Calculations on the Mg<sub>2</sub>LaInSi (100) surface in I4mm, no. 107 (film thickness 4.4 Å) with mBEEF yield a DOS within ~0.2 eV of E<sub>F</sub> of 0.476 states/eV per atom.

Calculations on V<sub>4</sub>Rh<sub>5</sub> in I4/mmm, no. 139 with DFT (PBEsol) yield a DOS within ~0.2 eV of E<sub>F</sub> of 1.194 states/eV per atom.

With DFT (PBEsol), we obtain for the (11-20) surface plane of cobalt aluminide (CoAl) in P3m1, no. 156 (film thickness 8.0 Å) a DOS within ~0.2 eV of E<sub>F</sub> of 0.868 states/eV per atom, a spin polarization P close to the Fermi level of -49.18 % and a highest spin magnetic moment among all atomic sites of 1.501 μ_B.

Calculations on the CoPt<sub>3</sub> (100) surface in I4/mmm, no. 139 (film thickness 7.6 Å) with r²SCAN+rVV10 yield a DOS within ~0.2 eV of E<sub>F</sub> of 0.915 states/eV per atom, a spin polarization P close to the Fermi level of -34.71 % and a highest spin magnetic moment among all atomic sites of 2.319 μ_B.

With rVV10, we obtain for a two-dimensional crystal of TaTi<sub>2</sub>Sn<sub>2</sub>Se<sub>10</sub> in C2/m, no. 12 (2 layers thick) (remark: doubtful: the cells may differ in a second way, such as a distortion that only some of them made, so their differences needn't come from the stated change) a DOS within ~0.2 eV of E<sub>F</sub> of 0.306 states/eV per atom.

With rev-vdW-DF2, we obtain for CsCl-type LuCd in Pm-3m a DOS within ~0.2 eV of E<sub>F</sub> of 0.835 states/eV per atom and an average Fermi velocity of 4.471 10⁵ m/s.

Calculations on the half-Heusler MnRhSb (110) surface (film thickness 10.6 Å) with DFT-LDA yield a DOS within ~0.2 eV of E<sub>F</sub> of 0.711 states/eV per atom, a spin polarization P close to the Fermi level of 0.73 % and a highest spin magnetic moment among all atomic sites of 3.732 μ_B.

Calculations on a (11-20) thin film of BaSrCuGe (slab thickness of about 9 Å, indexed in the ordered cell, Ba atoms nearest the surface replaced with Ca) with SOGGA yield a DOS within ~0.2 eV of E<sub>F</sub> of 0.697 states/eV per atom.

With DFT (PBEsol), we obtain for the Rh<sub>6</sub>CuAl<sub>5</sub> (010) surface in Cmmm, no. 65 (film thickness 18.8 Å) a DOS within ~0.2 eV of E<sub>F</sub> of 0.387 states/eV per atom.

Calculations on a (001) film of Y2NiSi2 (about 9 Å thick (on the ordered crystal's own axes), with La for the outermost Y) with DFT (PBEsol) yield a DOS within ~0.2 eV of E<sub>F</sub> of 0.683 states/eV per atom.

With SG4, we obtain for Ag2Cu2In in R-3m a DOS within ~0.2 eV of E<sub>F</sub> of 0.289 states/eV per atom.

With BLYP, we obtain for the (101) surface of Ti3FeIr2 in P4/mmm (11.2 Å film) a DOS within ~0.2 eV of E<sub>F</sub> of 0.774 states/eV per atom.

Calculations on SrMgZn<sub>2</sub>Si<sub>2</sub> in P-3m1, no. 164 with MS-PBEl yield a DOS within ~0.2 eV of E<sub>F</sub> of 0.141 states/eV per atom.

With HSEsol, we obtain for the Hf<sub>4</sub>VGa<sub>3</sub> (100) surface in I4/mcm, no. 140 (film thickness 10.4 Å) a DOS within ~0.2 eV of E<sub>F</sub> of 0.639 states/eV per atom.

With r2SCAN meta-GGA, we obtain for the TiPdZn<sub>2</sub> (110) surface in F-43m, no. 216 (film thickness 10.8 Å) a DOS within ~0.2 eV of E<sub>F</sub> of 0.538 states/eV per atom.

Calculations on the BaZn<sub>2</sub>Sb<sub>2</sub> (100) surface in P4/nmm, no. 129 (film thickness 5.0 Å) with r²SCAN+SOC (remark: doubtful) yield a DOS within ~0.2 eV of E<sub>F</sub> of 0.368 states/eV per atom.

Calculations on the (11-20) surface of LaFe2Si in R3m (3.9 Å film) with HSE12s yield a DOS within ~0.2 eV of E<sub>F</sub> of 0.347 states/eV per atom, a spin polarization P close to the Fermi level of -57.21 % and a highest spin magnetic moment among all atomic sites of 3.115 μ_B.

Calculations on the SrLaCoH<sub>6</sub> (110) surface in F-43m, no. 216 (film thickness 5.1 Å) with r2SCAN meta-GGA yield a DOS within ~0.2 eV of E<sub>F</sub> of 0.268 states/eV per atom, a spin polarization P close to the Fermi level of 99.96 % and a highest spin magnetic moment among all atomic sites of 0.873 μ_B.

With MS0, we obtain for the Mg<sub>2</sub>YIn<sub>3</sub> (100) surface in Cmmm, no. 65 (film thickness 4.5 Å) (remark: doubtful) a DOS within ~0.2 eV of E<sub>F</sub> of 0.754 states/eV per atom.

Calculations on the RuIrO<sub>4</sub> (110) surface in I4<sub>1</sub>md, no. 109 (film thickness 11.2 Å) with r²SCAN+rVV10 yield a DOS within ~0.2 eV of E<sub>F</sub> of 0.616 states/eV per atom.

With HSE06 hybrid DFT, we obtain for the (100) surface of Ti5Cu in Cmmm (6.0 Å film) a DOS within ~0.2 eV of E<sub>F</sub> of 0.744 states/eV per atom.

Calculations on the Mg<sub>2</sub>ScPd (110) surface in F-43m, no. 216 (film thickness 4.7 Å) with HSE06 hybrid DFT yield a DOS within ~0.2 eV of E<sub>F</sub> of 0.744 states/eV per atom.

With BLYP, we obtain for a (010) film of CrRh2 (about 14 Å thick ({10-10} on the underlying hexagonal axes), with Ir for the outermost Rh) a DOS within ~0.2 eV of E<sub>F</sub> of 1.280 states/eV per atom.

With BEEF-vdW, we obtain for the AgCuIn<sub>2</sub>Bi<sub>2</sub> (110) surface in F222, no. 22 (film thickness 4.8 Å) a DOS within ~0.2 eV of E<sub>F</sub> of 0.251 states/eV per atom.